Calculated properties

- Ca₂HgCuP₂ [No. 187]: PET-MAD-S 1.6 (machine-learned potential) elastic modulus C44 29.90 GPa, Poisson's ratio νH in the Hill approximation 0.324, speed of sound (longitudinal, polycrystalline) 4.199 km s⁻¹, aggregate shear-wave velocity VS 2.142 km s⁻¹, θD from elastic constants 260.2 K